Relaxed structures from a DFT study of Al on N's site in AlN (P63mc)

They can include metastable forms, forms that only their symmetry keeps from distorting, and reference structures, such as a clean host or a free molecule. Many lattices were held, and may come from another functional. Learned potentials proposed many of the starting structures, and made any amorphous part.

A supercell with the defect (81 Al and 79 N atoms, charge +4), relaxed in r2SCAN:
160
Lattice="-12.4285 0 0 6.2142 -5.3817 9.9579 -1.5536 13.4542 0" pbc="T T T"
Al -12.43 1.788 0.008
Al -6.213 1.798 0.026
Al -3.114 1.808 0.029
Al -4.667 4.487 0.02
Al -1.555 4.47 0.013
Al -4.685 9.869 0.002
Al -9.313 12.574 0.017
Al -6.212 12.574 0.021
Al -3.127 12.593 0.021
Al -12.563 9.047 1.539
N -1.659 9.931 1.781
N -10.872 -0.926 1.891
N -7.779 -0.927 1.914
N -4.654 -0.879 1.913
N -1.562 -0.883 1.908
N -9.314 1.763 1.899
N -6.216 1.791 1.92
N -3.107 1.81 1.922
N -0.002 1.775 1.901
N -10.866 4.387 1.854
N -7.766 4.477 1.903
N -4.661 4.489 1.917
N -1.534 4.509 1.913
N -9.322 7.176 1.889
N -6.208 7.177 1.896
N -3.083 7.186 1.894
N 0.088 7.238 1.946
N -10.886 9.759 1.948
N -7.689 9.906 1.859
N -4.657 9.872 1.895
Al -10.81 6.117 2.316
Al -9.154 8.992 2.324
Al -10.874 0.885 2.484
Al -7.762 0.887 2.5
Al -4.657 0.911 2.511
Al -1.562 0.904 2.499
Al -9.291 3.54 2.479
Al -6.207 3.583 2.507
Al -3.108 3.599 2.502
Al -0.014 3.552 2.482
Al -7.735 6.256 2.487
Al -4.651 6.276 2.489
Al -1.554 6.289 2.504
Al -6.175 8.964 2.478
Al -3.123 8.973 2.469
Al -10.887 11.659 2.506
Al -7.748 11.69 2.488
Al -4.662 11.669 2.491
Al -1.57 11.684 2.471
Al -11.214 8.267 3.44
N 1.518 6.419 4.271
N -9.46 8.931 4.276
N -9.328 -1.768 4.396
N -6.232 -1.805 4.385
N -3.106 -1.8 4.389
N 0.014 -1.805 4.37
N -7.765 0.913 4.403
N -4.668 0.894 4.417
N -1.551 0.901 4.396
N 1.551 0.9 4.381
N -9.326 3.611 4.383
N -6.215 3.592 4.419
N -3.118 3.587 4.409
N -0.002 3.607 4.378
N -7.771 6.277 4.391
N -4.661 6.278 4.396
N -1.574 6.274 4.397
N -6.235 8.962 4.373
N -3.095 8.963 4.369
Al 1.546 4.473 4.946
Al -7.755 -0.862 4.987
Al -4.66 -0.904 4.981
Al -1.564 -0.885 4.976
Al 1.541 -0.871 4.994
Al -9.33 1.795 4.972
Al -6.21 1.8 5.001
Al -3.108 1.786 4.985
Al 0.002 1.796 4.975
Al -7.762 4.478 4.991
Al -4.665 4.484 4.998
Al -1.573 4.457 4.985
Al -9.276 7.15 5.011
Al -6.206 7.173 4.976
Al -3.129 7.175 4.991
Al -7.756 9.876 4.961
Al -4.678 9.87 4.975
Al -1.672 9.936 5.023
Al -0.09 7.017 5.144
Al 1.647 10.031 5.145
N -6.243 -3.605 6.843
N 1.543 4.528 6.827
N -3.103 -3.6 6.864
N 0.015 -3.598 6.867
N 3.107 -3.572 6.946
N -7.776 -0.898 6.88
N -4.663 -0.917 6.881
N -1.542 -0.908 6.869
N 1.554 -0.897 6.882
N -6.212 1.801 6.938
N -3.1 1.785 6.892
N 0.006 1.802 6.87
N 3.1 1.795 6.867
N -7.773 4.494 6.915
N -4.667 4.482 6.936
N -1.553 4.496 6.881
N -9.341 7.191 6.865
N -6.214 7.183 6.867
N -3.106 7.178 6.881
N -0.007 7.175 6.945
Al -4.642 0.872 7.449
Al 0.005 3.59 7.448
Al 3.073 3.583 7.423
Al -7.767 6.312 7.445
Al -6.226 -1.803 7.459
Al -3.094 -1.806 7.456
Al 0.007 -1.784 7.486
Al 3.1 -1.753 7.525
Al -7.786 0.894 7.46
Al -1.536 0.887 7.458
Al 1.548 0.9 7.47
Al -6.226 3.595 7.468
Al -3.089 3.574 7.452
Al -4.665 6.299 7.463
Al -1.585 6.273 7.511
Al 1.564 6.279 7.511
Al -6.217 8.975 7.46
Al -3.115 8.964 7.484
Al -0.006 8.979 7.518
Al 3.113 8.969 7.515
N 0.011 3.582 9.343
N 3.048 3.576 9.313
N -7.789 6.345 9.327
N -4.662 -4.478 9.358
N -1.542 -4.486 9.372
N 1.554 -4.476 9.39
N 4.65 -4.469 9.385
N -6.226 -1.807 9.355
N -3.084 -1.816 9.352
N 0.009 -1.802 9.374
N 3.104 -1.783 9.399
N -4.631 0.86 9.377
N -1.535 0.883 9.364
N 1.557 0.891 9.368
N 4.655 0.889 9.374
N -3.069 3.577 9.378
N -4.657 6.293 9.375
N -1.554 6.291 9.385
N 1.554 6.283 9.386
N -6.24 3.605 9.537
Al -6.196 1.691 9.845
Al 4.486 4.588 9.814
Al -4.647 -0.97 9.902
Al -3.071 1.769 9.913
Al 0.012 1.788 9.947
Al 3.093 1.791 9.948
Al -4.566 4.524 9.85
Al -1.499 4.502 9.916
Al -3.099 -3.6 9.956
Al -1.542 -0.913 9.955
Al -6.221 7.195 9.95
